Simulation summary

Q: What does DFT (PBEsol) give for Ti₄Mo (#12)?
A: The lowest zone-center optical phonon frequency (negative if imaginary) is 118.3 cm-1.

Q: What does r²SCAN+D3(BJ) give for AlCl₃ (#148) (at 3 GPa)?
A: The lowest zone-center optical phonon frequency (negative if imaginary) is 133.6 cm-1.

Task: estimate the HSE06 hybrid DFT result for PdAu₂Sn₄ (#166).
Answer: lowest zone-center optical phonon frequency (negative if imaginary) 16.89 cm-1

Task: estimate the HSE06 hybrid DFT result for SrCaLi (#129).
Answer: lowest zone-center optical phonon frequency (negative if imaginary) 62.09 cm-1

Task: estimate the DFT (PBEsol) result for SrCaO₂ (#166) (biaxially strained by -3% in the (112̄0) plane).
Answer: lowest zone-center optical phonon frequency (negative if imaginary) 144.8 cm-1, average lattice thermal conductivity at 300 K 9.811 W/mK, κ_ph(300 K) perpendicular to the c axis 9.980 W/mK, c-axis κ_lat at 300 K 9.473 W/mK and average lattice thermal conductivity of the isotopically pure crystal at 300 K 9.893 W/mK

Q: What does PET-OMAD-S (machine-learned potential) give for SnPbGe3Si3 (Pm)?
A: The lowest zone-center optical phonon frequency (negative if imaginary) is 39.73 cm-1.

Task: estimate the PET-OMAD-S (machine-learned potential) result for Hf₂CdC (#160).
Answer: lowest zone-center optical phonon frequency (negative if imaginary) 67.76 cm-1

Q: What does DFT (PBEsol) give for ZrCo₂P₂ (#164) (at 4.5 GPa)?
A: The lowest zone-center optical phonon frequency (negative if imaginary) is 180.3 cm-1.